DFT results

We ran r²SCAN on a PdHfAs(10-12) slab (space group P-62m) and found that its work function φ is 4.42 eV.

We ran r²SCAN on the (331) surface of ScWTc2 (space group Fm-3m) and found that its work function φ is 3.94 eV.